First-principles data

## SrCoRuGe2 (I-4m2)
GGA-PBEsol results
formation energy from the elements: -0.48 eV atom⁻¹

## antiperovskite Y₃AlC
HSEsol results
remark: doubtful: differences from other cells or methods may come from unequal k-meshes, smearings or other settings
lowest zone-center optical phonon frequency (negative if imaginary): 112.6 cm⁻¹

## Sc₃Ru₂Au (P4/mmm, no. 123)
HSE06 hybrid DFT results
density of states N(E) averaged over approximately E_F ± 0.2 eV: 0.353 states/eV per atom

## KNa₂Au₃As₂ (R3̄m, no. 166)
DFT-LDA results
cell volume per atom: 22.3 Å3/atom